Calculations on monoclinic Bi₄SnSiO₁₀ (Cm) with SevenNet-0+D3(BJ) (machine-learned potential) (remark: doubtful: the cell and its end members may not have kept one structure) yield an energy of mixing from Bi2SiO5 and Bi2SnO5 in the Cmc21 structure of 4.839 meV/atom.